With r2SCAN+U with HSE06's shift, we obtain for glassy (SiO2)0.758(La2O3)0.186(B2O3)0.056 (remark: a learned potential made the glass) a calculated optical band gap (Tauc) of 6.422 eV and a real part of the refractive index at 633 nm of 1.675.
Calculations on Rh2Ni2Fe3 (space group C2/m, #12) with r2SCAN with spin–orbit coupling yield an orbital moment per Ni atom for M ∥ [−0.42 0 1] of 0.056 μ_B, an orbital moment per Rh atom for M ∥ [−0.42 0 1] of 0.056 μ_B, an orbital moment per Ni atom for M ∥ [1 0 0.93] of 0.063 μ_B and an orbital moment per Rh atom for M ∥ [1 0 0.93] of 0.057 μ_B.
With r2SCAN with HSE06 band edges, we obtain for Cl at the O position (Cl_O) in AlGeO3 (space group P-31m, #162) (remark: further charges may be stable) a (+/-) defect level above the top of the valence band of 3.57 eV and a (+/-) defect level below the bottom of the conduction band of 1.46 eV.
Calculations on AlFe3Ge (space group R-3m, #166) with r2SCAN with spin–orbit coupling yield a MCA constant of -0.18 MJ/m³ and a magnetic anisotropy ΔE of -0.026 meV per magnetic atom.
Calculations on holes in ZnSr2O3 (space group Pnma, #62) with r2SCAN with spin–orbit coupling yield a maximum power factor divided by relaxation time at 300 K of 10 ×10¹⁰ W/(m K² s) and a maximum power factor divided by relaxation time at 600 K of 19 ×10¹⁰ W/(m K² s).
Calculations on Y4PtGe8 (space group Pmm2) with r2SCAN yield a Pt-site V_zz of 2.46 ×10²¹ V/m² and an EFG asymmetry parameter η at the Pt site of 0.61.
Calculations on the 197Au Mössbauer spectrum of AuHf4N2S (space group P-6m2) with r2SCAN yield a nuclear quadrupole splitting of Au of -5.56 mm/s, an Au-site V_zz of -52.4 ×10²¹ V/m² and an EFG asymmetry parameter η at the Au site of 0.00.
With r2SCAN, we obtain for Ga2Fe3 (space group C2/m, #12) a spontaneous magnetization of 1.38 T and a spin polarization ratio at the Fermi level of -45 %.